Formula & Symmetry & Case & Functional & Remark & Result \\
\hline
α-alumina & - & C incorporated on the O sublattice paired with an O vacancy, net spin 0 μB at charge +2 and 1 μB at charge +1, in a metastable form at charge +1 & DD-r2SCAN & it has rearranged away from the named sites & generalized coordinate change ΔQ, charge states +2/+1 3.18 amu^½ Å; maximum atomic displacement between charge states +2 and +1 0.59 angstrom \\
HfZrO₄ (HZO) & No. 7 & Ge incorporated on the Hf sublattice, net spin 1 μB at charge -1 and 0 μB at charge -2 & HSE06 & one charge is never the lowest (negative U) & generalized coordinate change ΔQ, charge states -1/-2 2.17 amu^½ Å; maximum atomic displacement between charge states -1 and -2 0.17 angstrom \\
rutile tin dioxide & - & Ca incorporated on the Sn sublattice, net spin 2 μB at charge +2 and 3 μB at charge +1, in a metastable form at charge +2 & DD-r2SCAN & may be a broken-symmetry spin state; the spin is unsure & generalized coordinate change ΔQ, charge states +2/+1 3.15 amu^½ Å; maximum atomic displacement between charge states +2 and +1 0.16 angstrom \\
GaAs (gallium arsenide) & - & Sb incorporated on the Ga sublattice, net spin 0 μB at charge +2 and 1 μB at charge +1 & HSE06 & - & generalized coordinate change ΔQ, charge states +2/+1 1.98 amu^½ Å; maximum atomic displacement between charge states +2 and +1 0.09 angstrom \\
α-quartz silica & No. 154 & C incorporated on the Si sublattice paired with an O vacancy, net spin 0 μB at charge 0 and 1 μB at charge -1, in a metastable form at charge 0 & HSE06 & it has rearranged away from the named sites & generalized coordinate change ΔQ, charge states 0/-1 3.04 amu^½ Å; maximum atomic displacement between charge states 0 and -1 0.32 angstrom \\
hafnon (hafnium silicate) & - & F incorporated on the O sublattice, net spin 1 μB at charge 0 and 0 μB at charge -1 & HISS & one charge is never the lowest (negative U) & generalized coordinate change ΔQ, charge states 0/-1 2.51 amu^½ Å; maximum atomic displacement between charge states 0 and -1 0.19 angstrom \\
Ge (germanium) & - & Bi substitutional paired with a C substitutional, net spin 1 μB at charge 0 and 0 μB at charge -1 & HISS & - & generalized coordinate change ΔQ, charge states 0/-1 1.63 amu^½ Å; maximum atomic displacement between charge states 0 and -1 0.20 angstrom \\
GaP (gallium phosphide) & - & Sn incorporated on the P sublattice, net spin 2 μB at charge +1 and 1 μB at charge 0 & HSE06 & the spin is unsure & generalized coordinate change ΔQ, charge states +1/0 1.99 amu^½ Å; maximum atomic displacement between charge states +1 and 0 0.11 angstrom \\